First-principles data

r²SCAN gives AlAs3Ga3P in P3m1 ((0001) biaxial strain, ε = -1%) (remark: without LO-TO splitting) a highest optical phonon frequency at Γ of 388 1/cm.

GGA-PBEsol predicts that IrMoRu5W in Amm2 (remark: without LO-TO splitting) has a highest optical phonon frequency at Γ of 241 1/cm.

r²SCAN predicts that L12 NiPt3 in Pm-3m (sheared by +4.5% between the [110] and [001] axes) (remark: without LO-TO splitting) has a highest optical phonon frequency at Γ of 217 1/cm.

PET-OMat-S (machine-learned potential) predicts that BrCl3Cs2I2Pb2 in Amm2 (remark: without LO-TO splitting) has a highest optical phonon frequency at Γ of 205 1/cm.

rVV10 gives stibnite-type Bi2S3 ((100) biaxial strain, ε = -0.75%) (remark: without LO-TO splitting) a highest optical phonon frequency at Γ of 280 1/cm.

HSE gives Al4SrY in F-43m ((110) biaxial strain, ε = -1%) (remark: without LO-TO splitting) a highest optical phonon frequency at Γ of 355 1/cm.

r²SCAN predicts that Ti3W5 in Im-3m (remark: without LO-TO splitting) has a highest optical phonon frequency at Γ of 290 1/cm.

HSEsol gives AsCdPd5 in P4/mmm (remark: without LO-TO splitting) a highest optical phonon frequency at Γ of 246 1/cm.

SevenNet-l3i5 (machine-learned potential) gives Hf2LaZn in P4/mmm (remark: without LO-TO splitting) a highest optical phonon frequency at Γ of 148 1/cm.

r²SCAN predicts that KNbS3 in Amm2 (remark: doubtful: it relaxed to a cell whose proportions differ from the given one's by over 8%; without LO-TO splitting) has a highest optical phonon frequency at Γ of 458 1/cm.

GGA-PBEsol gives Ca2FN2 in C2/c ((001) in-plane biaxial strain of +2%, no out-of-plane cell relaxation) (remark: without LO-TO splitting) a highest optical phonon frequency at Γ of 1248 1/cm.

rev-vdW-DF2 gives H2SSn in Cm (remark: without LO-TO splitting) a highest optical phonon frequency at Γ of 4253 1/cm.